Calculated properties

the gas-phase dissociative ionization e⁻ + SiF3(acac) → SiF3⁺ + acac + 2 e⁻ (acac: acetylacetonato) was studied in PBE0-D3(BJ)//ωB97X-D3(BJ) (remark: not checked against measurements), where its thermochemical threshold energy at 0 K equals 13.85 eV.

Within CCSD(T)//ωB97X-D3(BJ), the gas-phase reaction e + PtCl → Cl⁺ + Pt + 2e (remark: not checked against measurements; a ground state's spin is unsure) is found to have a thermochemical threshold energy at 0 K of 16.15 eV.

the gas-phase dissociative ionization e⁻ + TeCl(OEt) → TeCl + OEt⁺ (rearranged) + 2 e⁻ was studied in r2SCAN-D4//ωB97X-D3(BJ) (remark: not checked against measurements), where its thermochemical threshold energy at 0 K equals 8.50 eV.

the gas-phase dissociative ionization e⁻ + TeCl(OiPr) → Te(OiPr)⁺ + Cl + 2 e⁻ was studied in r2SCAN-D4//ωB97X-D3(BJ) (remark: not checked against measurements), where its thermochemical threshold energy at 0 K equals 10.68 eV.

Within r2SCAN-D4//ωB97X-D3(BJ), the electron-induced loss of a singly charged bromine cation from gas-phase RhClBr2 leaving neutral RhClBr and 2 free electrons (remark: not checked against measurements; a ground state's spin is unsure) is found to have a thermochemical threshold energy at 0 K of 13.77 eV.

the Cl-loss channel forming PbO⁻ in DEA to gaseous PbOCl was studied in CCSD(T)//ωB97X-D3(BJ) (remark: not checked against measurements), where its thermochemical threshold energy at 0 K equals 0.90 eV.

the polar dissociation of an isolated P(O)H molecule to PO⁺ and H⁻ by electron impact was studied in PBE0-D3(BJ)//ωB97X-D3(BJ) (remark: not checked against measurements), where its thermochemical threshold energy at 0 K equals 10.70 eV.

Within B2GP-PLYP-D3(BJ)//ωB97X-D3(BJ), the gas-phase reaction e + CoH → H⁺ + Co + 2e (remark: not checked against measurements; the double hybrid and the other functionals disagree; spin-contaminated; an electronic state is unsure) is found to have a thermochemical threshold energy at 0 K of 15.42 eV.

MoBr(CO)3⁻ formation through loss of neutral CO in DEA to gaseous MoBr(CO)4 was studied in PBE0-D3(BJ)//ωB97X-D3(BJ) (remark: not checked against measurements), where its thermochemical threshold energy at 0 K equals -2.30 eV.

the gas-phase dissociative ionization e⁻ + SnH2(tBu) → SnH2 + tBu⁺ + 2 e⁻ was studied in ωB97M-V//ωB97X-D3(BJ) (remark: not checked against measurements), where its thermochemical threshold energy at 0 K equals 7.94 eV.

the gas-phase dissociative electron attachment e⁻ + TeCl(OEt) → Te(OEt) + Cl⁻ was studied in PBE0-D3(BJ)//ωB97X-D3(BJ) (remark: not checked against measurements), where its thermochemical threshold energy at 0 K equals -0.75 eV.

the gas-phase ion-pair formation e⁻ + GaMe2(GeH3) → GaMe2⁺ + GeH3⁻ + e⁻ was studied in CCSD(T)//ωB97X-D3(BJ) (remark: not checked against measurements), where its thermochemical threshold energy at 0 K equals 7.28 eV.